{"formula": "MgLa2SiO6", "sg": "R-3, rhombohedral", "xc": "PBEsol", "K_0 [GPa]": 178}
{"formula": "Au2CuPbTe4", "sg": "I-42m, tetragonal", "xc": "PET-MAD-S 1.6 (machine-learned potential)", "K_0 [GPa]": 50}
{"formula": "BaZn2", "sg": "Imma, orthorhombic", "xc": "MACE-MPA-0 (machine-learned potential)", "K_0 [GPa]": 28}
{"formula": "CuBiTe", "sg": "C2/c, monoclinic", "xc": "r²SCAN", "K_0 [GPa]": 29}
{"formula": "Ba2Co3P3", "sg": "Immm", "xc": "MACE-MPA-0 (machine-learned potential)", "K_0 [GPa]": 66}
{"formula": "Pb5CdSe3S3", "sg": "P4/mmm, tetragonal", "xc": "LDA", "K_0 [GPa]": 62}
{"formula": "1T-vanadium disulfide", "xc": "LDA", "K_0 [GPa]": 67}
{"formula": "PtPd", "sg": "Pmmn", "xc": "r²SCAN", "K_0 [GPa]": 230}
{"formula": "In5AlP4Sb2", "sg": "Pm", "xc": "PET-OMAD-S (machine-learned potential)", "K_0 [GPa]": 57}
{"formula": "Rb2MnFeC6N6", "sg": "Fm-3m, cubic", "xc": "SevenNet-0 (machine-learned potential)", "K_0 [GPa]": 77}
{"formula": "CaSb4", "sg": "P21/c, monoclinic", "xc": "PET-MAD-S 1.6 (machine-learned potential)", "K_0 [GPa]": 30}
{"formula": "KZnCoH6", "sg": "P312", "case": "on the lattice of RbZnCoH6", "xc": "r²SCAN", "K_0 [GPa]": 32}
{"formula": "ordered InO3Br0.5Cl0.5", "sg": "R3m, rhombohedral", "xc": "BLYP", "K_0 [GPa]": 12}
{"formula": "Zr4C3P", "sg": "R-3m, rhombohedral", "xc": "HSE06", "K_0 [GPa]": 208}
{"formula": "Cu2ZnGeS2Te2", "sg": "C2", "xc": "SevenNet-l3i5 (machine-learned potential)", "K_0 [GPa]": 59}
{"formula": "CsZnP", "sg": "P-6m2, hexagonal", "xc": "PBEsol", "K_0 [GPa]": 39}
{"formula": "MgIr2O6", "sg": "P42/mnm", "xc": "MACE-MPA-0 (machine-learned potential)", "K_0 [GPa]": 186}
{"formula": "Co6PdNi5", "sg": "Immm, orthorhombic", "xc": "EAM (force field)", "K_0 [GPa]": 176}
{"formula": "GaAlBP3", "sg": "Imm2, orthorhombic", "xc": "MACE-MPA-0 (machine-learned potential)", "K_0 [GPa]": 87}
{"formula": "Ga5N2P2As", "sg": "C2", "case": "C2 order", "xc": "PET-OMat-S+D3(BJ) (machine-learned potential)", "K_0 [GPa]": 101}
{"formula": "silicon diselenide", "sg": "P-3m1, trigonal", "xc": "r2SCAN+D3(BJ)", "K_0 [GPa]": 41}
{"formula": "Au7Pt", "sg": "I4/mmm", "xc": "PBEsol", "K_0 [GPa]": 187}
{"formula": "Ni3Fe", "sg": "I4/mmm", "xc": "r²SCAN", "K_0 [GPa]": 209}
{"formula": "Ti4NbCu3", "sg": "P4/mmm, tetragonal", "xc": "MACE-MPA-0 (machine-learned potential)", "remark": "doubtful: it relaxed to a cell whose proportions differ from the given one's by over 8%", "K_0 [GPa]": 110}